Computed values

Within r²SCAN+U and HSE06, Ba3FeSbO7 (space group I4mm) (remark: signs depend on the cell's orientation) is found to have a piezoelectric strain coefficient (d15) of -7.0 pC/N, a piezoelectric strain coefficient (d31) of 1.8 pC/N and a piezoelectric strain coefficient (d33) of -11.0 pC/N.